Compound, Space group, System, Functional, Result
RuCo2Si6, P-3m1, -, r²SCAN, mean density of states in a window of roughly ±0.2 eV centred on E_F 0.320 states/eV per atom
CrB, Cmcm, -1% uniaxial strain along [010], r²SCAN, mean density of states in a window of roughly ±0.2 eV centred on E_F 0.600 states/eV per atom; mean carrier speed at the Fermi energy 3.633 10⁵ m/s; strain energy E_s 1.458 meV/atom; applied uniaxial stress (σ > 0 for tension) -5.949 GPa
PbIn2S2Te2, R3m, -, rev-vdW-DF2, mean density of states in a window of roughly ±0.2 eV centred on E_F 0.608 states/eV per atom
SbGa2AlN4, P-42m, -, PBEsol, mean density of states in a window of roughly ±0.2 eV centred on E_F 0.277 states/eV per atom
MgCu3, Cmmm, -, LAK, mean density of states in a window of roughly ±0.2 eV centred on E_F 0.289 states/eV per atom; mean carrier speed at the Fermi energy 9.766 10⁵ m/s
NbSe2, -, "freestanding sheet, ε_biax = +2.4% in plane", LDA, mean density of states in a window of roughly ±0.2 eV centred on E_F 0.900 states/eV per atom; strain energy E_s 13.91 meV/atom; mean in-plane 2D stress (positive = tensile) 2.935 N/m
PtCoNi2B2, Fmm2, -, PBEsol, mean density of states in a window of roughly ±0.2 eV centred on E_F 0.622 states/eV per atom; spin polarization near the Fermi level -8.44 %; largest single-site spin moment (m_max) 0.807 μ_B
Hf3Zr2C2N3, R3m, (0001) plane strained biaxially by -0.8%, PW91, mean density of states in a window of roughly ±0.2 eV centred on E_F 0.236 states/eV per atom; strain energy E_s 2.551 meV/atom; average of the two in-plane principal stresses (tension taken as positive) -4.161 GPa
Pt2RuNiSi4, Pm, under an applied pressure of 12 GPa, PW91, mean density of states in a window of roughly ±0.2 eV centred on E_F 0.319 states/eV per atom
HfWZr2Si4, Pm, "-3% uniaxial strain along [010], other dimensions held", PBE, mean density of states in a window of roughly ±0.2 eV centred on E_F 0.420 states/eV per atom
Zn6Cu2CO, P4/mmm, lattice parameters set to Mn6Cu2CO values, PBE, mean density of states in a window of roughly ±0.2 eV centred on E_F 0.255 states/eV per atom
RhCu3, Cmmm, (001) plane strained biaxially by -1.5%, PBE, mean density of states in a window of roughly ±0.2 eV centred on E_F 0.735 states/eV per atom; mean carrier speed at the Fermi energy 3.838 10⁵ m/s; strain energy E_s 4.583 meV/atom
Ge2SiC, P3m1, under an applied pressure of 1.5 GPa, GFN1-xTB (tight binding), mean density of states in a window of roughly ±0.2 eV centred on E_F 0.444 states/eV per atom; mean carrier speed at the Fermi energy 5.377 10⁵ m/s
AuCuPtSn, F-43m, -, revPBE, mean density of states in a window of roughly ±0.2 eV centred on E_F 0.416 states/eV per atom; mean carrier speed at the Fermi energy 8.518 10⁵ m/s
GeTiCSn, P3m1, -, PBE, mean density of states in a window of roughly ±0.2 eV centred on E_F 0.682 states/eV per atom; mean carrier speed at the Fermi energy 2.744 10⁵ m/s
TaNiAl2, Fm-3m, -, PBEsol, mean density of states in a window of roughly ±0.2 eV centred on E_F 0.844 states/eV per atom; mean carrier speed at the Fermi energy 3.053 10⁵ m/s